First-principles data

Al2AsGa2PSb2 (space group Amm2) by hybrid DFT (HSE06) => electron effective mass m* 0.15 m_0
lithium tetraiodoaluminate (space group I-4) by SG4 (remark: doubtful: it relaxed to a cell whose proportions differ from the given one's by over 8%) => electron effective mass m* 0.92 m_0
AlSb3S2Se4 (space group Cm) by DFT (r2SCAN) => electron effective mass m* 0.52 m_0
AuBiKRb (space group P21/m) by hybrid DFT (HSE06) => electron effective mass m* 0.26 m_0
Al2C2Sr (space group P-3m1) by r²SCAN+SOC => electron effective mass m* 0.36 m_0
H4S3SeSr2 (space group Cm) by rVV10 (remark: doubtful) => electron effective mass m* 0.60 m_0
CaCd2Te4Zn (space group I-4) by MS-B86bl => electron effective mass m* 0.14 m_0
CdMgSe3Zn (space group P1) by DFT (PBEsol) => electron effective mass m* 0.12 m_0
Fr2I5NbSe (space group I4mm) by hybrid DFT (HSE06) => electron effective mass m* 1.12 m_0
MgPb2Se4Sn (space group C2/m) by GLLB-SC => electron effective mass m* 0.24 m_0
Cl4Fr5H (space group I4/m) by mBEEF => electron effective mass m* 0.66 m_0
ZnInGaS3Te (space group P1) by WC => electron effective mass m* 0.18 m_0
F5Rb4Tl (space group I4) by DFT (r2SCAN) => electron effective mass m* 1.04 m_0
CaCl4Na2 (space group C2/m) by DFT (PBEsol) => electron effective mass m* 0.43 m_0
Zn2OCl2 (space group P-3m1) by r²SCAN+D3(BJ) => electron effective mass m* 0.32 m_0
BrC2N2Rb (space group C2/m) by TASK => electron effective mass m* 1.93 m_0